Computed values

We ran ωB97X-D3(BJ) on the pre-reaction complex for the gas-phase abstraction reaction Al(CH3)2Cl + OH → Al(CH2)(CH3)Cl + H2O (spin multiplicity 2) and found that its entropy at 298 K and 1 bar relative to the separated reactants is -123.0 J/(mol K), its Al-O distance (additional bond between the two reactants) is 1.71 Å, its Al-O Mayer bond order (additional bond between the two reactants) is 1.20, its total Hirshfeld charge on the first reactant's atoms is 0.25 e and its net spin population on the first reactant's atoms is 0.97.
We ran ωB97X-D3(BJ) on the reactant complex of the gas-phase ligand exchange WH2Cp2 + Zn(C2H5)2 → WH(C2H5)Cp2 + ZnH(C2H5) (singlet) and found that its entropy at 298 K and 1 bar relative to the separated reactants is -191.7 J/(mol K), its W-Zn distance (additional bond between the two reactants) is 2.97 Å, its W-Zn Mayer bond order (additional bond between the two reactants) is 0.23, its H-Zn distance (additional bond between the two reactants) is 2.06 Å, its H-Zn Mayer bond order (additional bond between the two reactants) is 0.17 and its total Hirshfeld charge on the first reactant's atoms is 0.26 e.
When the reactant complex of the gas-phase reaction RuCp2 + Si(OH)4 → Ru(OSi(OH)3)Cp + CpH (singlet; second reactant: a molecular model of a silanol, in a model with no Si-H; surface modeled: silica) is calculated with ωB97X-D3(BJ), the entropy at 298 K and 1 bar relative to the separated reactants is -145.1 J/(mol K) and the total Hirshfeld charge on the first reactant's atoms is 0.04 e.
When the reactant complex of the gas-phase protolysis Rh(C2H4)2Cp + HCl → Rh(C2H4)2Cl + CpH (multiplicity: singlet) is calculated with ωB97X-D3(BJ), the entropy at 298 K and 1 bar relative to the separated reactants is -142.9 J/(mol K) and the total Hirshfeld charge on the first reactant's atoms is 0.06 e.
We ran ωB97X-D3(BJ) on the post-abstraction complex for TiBr4 + H → TiBr3 + HBr (gas phase) (spin multiplicity 2) and found that its entropy at 298 K and 1 bar relative to the separated reactants is -63.2 J/(mol K), its total Hirshfeld charge on the first reactant's atoms is -0.14 e and its net spin population on the first reactant's atoms is 0.99.
We ran ωB97X-D3(BJ) on the reactant complex of the gas-phase ligand exchange Ti(CH3)Cl3 + BH3 → TiH(CH3)Cl2 + BH2Cl (singlet) and found that its entropy at 298 K and 1 bar relative to the separated reactants is -162.1 J/(mol K), its Ti-B distance (additional bond between the two reactants) is 2.15 Å, its Ti-B Mayer bond order (additional bond between the two reactants) is 0.63, its Ti-H distance (additional bond between the two reactants) is 1.89 Å, its Ti-H Mayer bond order (additional bond between the two reactants) is 0.33 and its C-B distance (additional bond between the two reactants) is 1.63 Å.
When the product complex of the gas-phase reaction SiCl3(CH2CH2CH3) + Si(CH3)(OSiH3)3 → SiCl2(CH3)(CH2CH2CH3) + SiCl(OSiH3)3 (singlet; second reactant: a molecular model of a methyl; surface modeled: a low-k organosilicate) is calculated with ωB97X-D3(BJ), the entropy at 298 K and 1 bar relative to the separated reactants is -176.9 J/(mol K) and the total Hirshfeld charge on the first reactant's atoms is 0.02 e.
When the reactant complex of the gas-phase ligand exchange Pt(CH2CHCH2)2 + AlCl3 → Pt(CH2CHCH2)Cl + Al(CH2CHCH2)Cl2 (singlet) is calculated with ωB97X-D3(BJ), the entropy at 298 K and 1 bar relative to the separated reactants is -171.7 J/(mol K), the Pt-Al distance (additional bond between the two reactants) is 2.51 Å, the Pt-Al Mayer bond order (additional bond between the two reactants) is 0.57 and the total Hirshfeld charge on the first reactant's atoms is 0.39 e.